DFT results

The palladium self-interstitial (Pd_{i}) in palladium silicide (space group P-62m, no. 189) (most stable open-site configuration found, dumbbells excluded) was studied in PBEsol + dilute-defect thermodynamics (remark: not checked against measurements; the crystal distorts easily, so it may depend on the cell), where its effective (Arrhenius) formation energy at 300 °C (stoichiometric crystal) equals 0.88 eV, its effective (Arrhenius) formation energy at 300 °C (0.2 at.% excess Pd) equals 0.29 eV and its effective (Arrhenius) formation energy at 300 °C (0.2 at.% excess Si) equals 1.28 eV.
Within r²SCAN ΔSCF on HSE06+D3(BJ) geometries, an O atom (bonded to 2 Hf at 1.93 to 1.99 Å with an angle of 109°; 0.0 Å from the defect's centre; 1.5 Å into the amorphous HfO2 from the interface) at an O dangling bond (backed by two Hf) (charge -1; 1.5 Å into the amorphous HfO2 from the interface) in a stack of monolayer WSe2 capped with amorphous HfO2 (remark: atoms' shifts narrowly missed their lab check; one small model of the interface) is found to have a core-level O 1s binding-energy shift (relative to the same atom without the defect) of -2.58 eV.
SiH4 on the 2×1 reconstructed Si(100) surface terminated by one Br per dimer atom (0.85 intact molecules per nm²) was studied in RPBE-D3//r²SCAN+rVV10 (remark: not checked against measurements), where its adsorption energy (negative if bound) equals -0.16 eV.
Within r²SCAN+rVV10, the reaction O-ZrCl3* + H2O + H2O → O-ZrCl2(OH)* + HCl + H2O (co-reactant's ligand exchange; following O-H* + ZrCl4 → O-ZrCl3* + HCl; the grafted Zr is bonded to one O and one OH of the surface) on OH-terminated α-cristobalite SiO2(101), 4.9 single SiOH/nm² (surface cell area 1.63 nm²) is found to have a length of the new Zr-O bond in the product of 1.89 Å.
Within LC-ωPBE-D3(BJ)/SMD//B3LYP-D4, H3PO4-assisted hydrolysis of the Si–N bond in SiH2(NH2)-NHSiH3 (a cluster model of H-rich nitride or polysilazane) in aqueous solution (associative pathway, 3 additional explicit waters, etchant concentration 1 mol/L) (remark: this method missed its lab check) is found to have a Gibbs energy of the reactant complex relative to the separated reactants (25 °C) of 0.1 kJ/mol, a Gibbs energy of the first transition state relative to the separated reactants (Si-O forms, 25 °C) of 7.0 kJ/mol, a Gibbs energy of the first intermediate relative to the separated reactants (adduct, 25 °C) of -34.6 kJ/mol, a Gibbs energy of the second transition state relative to the separated reactants (2 H transfers, 25 °C) of -6.4 kJ/mol, a Gibbs energy of the second intermediate relative to the separated reactants (adduct, 25 °C) of -45.6 kJ/mol and a Gibbs energy of the third transition state relative to the separated reactants (Si-O forms, 25 °C) of -15.9 kJ/mol.
a single Ti atom on unsupported graphene with a 5-7-7-5 Stone-Wales defect was studied in RPBE on r²SCAN+rVV10 geometries (remark: not checked against measurements), where its barrier to pass through the sheet from where it lands equals 3.18 eV.
A copper interstitial defect (Cu_{i}) in GeAsSe (space group Pnna, no. 52) (using elemental reference phases for the atomic chemical potentials) was studied in r²SCAN+rVV10 with HSE06 band edges (remark: a lower state may be missing; not checked against measurements), where its formation energy with Fermi level in mid gap equals 0.44 eV and its most stable charge with Fermi level in mid gap equals 1 e.
Within HSE06 on r²SCAN geometries (VASP), Ge_In at the (111) CTB in indium phosphide (space group F-43m, no. 216) (rotation twin, q = +1, ΔE = E(defect at twin) − E(defect in bulk on the polar fault's lower-energy side)) (remark: not checked against measurements; uncertain by about 0.005 eV from the potential step across the fault) is found to have a site energy (1.3 Å from the fault's middle towards the anion face, in hexagonal stacking) of 0.028 eV and a site energy (2.1 Å from the fault's middle towards the cation face, in cubic stacking) of -0.004 eV.
BaPd2P4 (space group I4/mmm, no. 139) (r2SCAN-relaxed structure) was studied in HSE06 + Boltzmann transport with a constant mean free path (remark: the same calculation in r2SCAN missed its lab check), where its apparent carrier density from the size of the mean Hall coefficient at 295 K equals 0.293 ×10²² cm⁻³ and its Hall mobility at 295 K per nm of mean free path equals 5.23 cm²/(V s).
the gas-phase dissociative electron attachment e⁻ + Mo(vinyl)F5 → MoF5⁻ + C2H3 was studied in PBE0-D3(BJ)//ωB97X-D3(BJ) (remark: not checked against measurements), where its thermochemical threshold energy at 0 K equals -1.81 eV.
Within r²SCAN+rVV10, one HCl molecule in 7 at.% F-doped silica glass (SiOF) modeled as Si36F8O68 (static, min.-energy site, 1 cell, d(center–nearest atom) = 2.9 Å in pristine glass, min. contact d(H···F) = 2.32 Å) (remark: the glass is a bond-switching model) is found to have a harmonic wavenumber of the guest with the glass held still (highest mode) of 2890 cm-1, a harmonic wavenumber of the guest with the glass held still (2nd highest mode) of 240 cm-1, a harmonic wavenumber of the guest with the glass held still (3rd highest mode) of 160 cm-1, a harmonic wavenumber of the guest with the glass held still (4th highest mode) of 100 cm-1, a harmonic wavenumber of the guest with the glass held still (5th highest mode) of 70 cm-1 and a harmonic wavenumber of the guest with the glass held still (6th highest mode) of 40 cm-1.
Within RPBE on r²SCAN+rVV10 geometries, h-BN monolayer, free-standing, with a 21.8° tilt grain boundary of 5- and 7-membered rings with like-atom N-N bonds, and one Al atom (remark: not checked against measurements; a trap on the path costs more to leave; from below, a trap on the path costs more to leave; the highest hop lies on one face, not in the crossing) is found to have a barrier to pass through the sheet from where it lands (from above) of 0.34 eV and a barrier to pass through the sheet from where it lands (from below) of 0.49 eV.
Within harmonic transition-state theory on rev-vdW-DF2, the reaction Ni(CH2CHCH2)(Cp)* → Ni(Cp)* + CH2CHCH2* on Al/Ni-terminated NiAl(110) precovered with 12.8 Al per nm² (0.94 nm² surface supercell) (remark: this method missed its lab check on clean surfaces' barriers; DFT didn't follow the whole path; may be too fast, as any rise to the separated fragments isn't counted) is found to have a log10 of the forward rate constant in s⁻¹ (200 °C) of 8.0, a log10 of the forward rate constant in s⁻¹ (300 °C) of 8.9, a log10 of the forward rate constant in s⁻¹ (400 °C) of 9.6 and a log10 of the reaction probability per collision from the gas (300 °C) of -2.0.
One H2O molecule in AlN with an amorphous structure (static, min.-energy site, 1 cell, d(center–nearest atom) = 1.83 Å in pristine glass, min. contact d(H···N) = 1.36 Å) was studied in r²SCAN+rVV10 (remark: a learned potential made the glass; bonds of the glass change; for the intact gas, which may also react with the glass), where its harmonic wavenumber of the guest with the glass held still (highest mode) equals 2940 cm-1, its harmonic wavenumber of the guest with the glass held still (2nd highest mode) equals 2020 cm-1, its harmonic wavenumber of the guest with the glass held still (3rd highest mode) equals 1620 cm-1, its harmonic wavenumber of the guest with the glass held still (4th highest mode) equals 1360 cm-1, its harmonic wavenumber of the guest with the glass held still (5th highest mode) equals 1130 cm-1 and its harmonic wavenumber of the guest with the glass held still (6th highest mode) equals 870 cm-1.
Within r²SCAN+rVV10, BF3 on β-Si3N4(0001) with surface coverages of 6.0 NH2/nm² and 6.0 NH/nm² (0.67 intact molecules per nm²) (remark: not checked against measurements) is found to have an adsorption energy (negative if bound) of -1.49 eV.
A Mo atom (in F4Mo; bonded to 4 F, and to 2 Si of the surface) of reacted MoF6 (split into F4Mo (on Si and Ti) and 2 × F (on Ti)) on clean C54-TiSi2(001) slab (θ = 0.64 nm⁻²) was studied in r²SCAN ΔSCF on r²SCAN+rVV10 geometries (remark: not checked against measurements; the thin slab distorts; the surface is metastable, as it has a lower form; other products may be lower; less sure for a transition metal in a compound), where its core-level Mo 3d5/2 binding-energy shift (relative to Mo bonded to 6 F in gaseous MoF6, after adding the adsorbate-free surface's work function) equals -10.84 eV, its initial-state part of the Mo 3d5/2 shift (relative to Mo bonded to 6 F in gaseous MoF6, after adding the adsorbate-free surface's work function) equals -6.10 eV and its final-state (screening) part of the Mo 3d5/2 shift (relative to Mo bonded to 6 F in gaseous MoF6, after adding the adsorbate-free surface's work function) equals -4.74 eV.